When Sn₄PtIrCaSr in #38 (under biaxial strain of -0.5% in the (001) plane) is calculated with r²SCAN, the volume per atom is 24 Å³ per atom.

We ran mBEEF on Mn₆CAs₂ in #162 (external pressure of 10 GPa) (remark: doubtful: the cell isn't fully relaxed) and found that its electronic density of states near the Fermi level (within about 0.2 eV) is 0.988 states/eV per atom, its spin polarization P close to the Fermi level is -3.90 % and its maximum spin magnetic moment on a single atom is 2.086 μ_B.

When GdCoPbSi₂ (gadolinium cobalt lead silicide) in #39 (external pressure of 7.5 GPa) is calculated with PBEsol, the magnetic moment per atom is 1.4 μ_B/atom.

When Cu₄NpO₅ (copper neptunium oxide) in #87 is calculated with PBEsol, the magnetic moment per atom is 0.1 μ_B/atom.

We ran PBEsol on Sc₄ZnAuAg₆ intermetallic in #107 and found that its electronic density of states near the Fermi level (within about 0.4 eV) is 0.345 states/eV per atom.

When SeO3 in Cmcm is calculated with HSE06+D3, the unit-cell parameter a is 5.783 Å, the lattice parameter b is 10.28 Å, the unit-cell edge length c is 5.669 Å, the crystallographic density D_x is 2.502 g/cm3, the mean nearest-neighbor separation is 1.591 Å and the smallest first-neighbour distance of selenium is 1.585 Å. In experiments on SeO3 (tetragonal, P-421c), the density is 3.44 g/cm³ (298 K).

We ran SevenNet-0+D3(BJ) (machine-learned potential) on YSCl in #59 and found that its volume per atom is 26 Å³ per atom.

When ordered Sn₀.₁₂₅Si₀.₈₇₅ in #121 is calculated with LDA, the wavenumber of the lowest-lying optical phonon at the Brillouin zone centre (negative if imaginary) is 109.5 cm^-1.